Relaxed structures from a DFT study of the gas-phase oxidative addition CuCl + GeH4 → CuH(GeH3)Cl

They can include metastable forms and fragments. Learned potentials proposed many of the starting structures.

A free molecule (1 Cl, 1 Cu, 1 Ge and 4 H atoms, triplet), relaxed in ωB97X-D3(BJ):
7
pbc="F F F"
Cu 1.406 0.279 -0.1
Cl 0.845 2.103 -1.017
Ge -0.98 -0.504 0.225
H -1.664 0.541 1.109
H -1.596 -0.597 -1.172
H -0.914 -1.88 0.913
H 2.904 0.059 0.042
